When orthorhombic SrCuC (space group Pmmn, orthorhombic) is calculated with r2SCAN, the volumetric mass density is 4.53 g/cm3, the ΔE vs. competing phases is 147 meV per atom, the cohesive energy Ec is 4.41 eV per atom and the density of states at the Fermi level is 0.18 per eV per atom.